At the r2SCAN meta-GGA level, BaSiF6 (Fm-3m) shows a cell parameter a of 8.567 angstrom.

According to DFT (PBEsol), the (1 1 0) surface of GaNiSc2 (P4/mmm) (4.5 Å film) has an electron work function of 3.53 eV.

At the HSE12 level, a (0001) slab of Co3Cr (about 8 Å thick, with Ir for the outermost Co) (remark: doubtful: the run may have ended in a false, metastable or unconverged electronic or spin state) shows a D(E) averaged from about 0.2 eV below to about 0.2 eV above E_F of 0.211 states/eV per atom, a spin polarization near the Fermi level of 16.96 % and a largest local magnetic moment (spin contribution) of 3.233 μB.

According to HSE06 hybrid DFT, In6Rh5 (Immm) has a D(E) averaged from about 0.4 eV below to about 0.4 eV above E_F of 0.308 states/eV per atom.

At the r2SCAN meta-GGA level, the neutral point defect V(Pt) in Ga2PtRu (P4/mmm) (32-atom cell, from the pure elements) shows a formation enthalpy of 1.11 eV.

According to DFT-LDA, Zr substituting for Nb (site 1 of 2) in Nb3S4 (P-3m1) (1 in 12) has a D(E) averaged from about 0.4 eV below to about 0.4 eV above E_F of 0.307 states/eV per atom.

At the TM level, the (1 1 0) surface of PtLaAs (I41md) (5.9 Å film) shows a computed direct band gap of 0.380 eV.

According to TM, Zn4Pt2La (P42/mnm) has a D(E) averaged from about 0.4 eV below to about 0.4 eV above E_F of 0.387 states/eV per atom.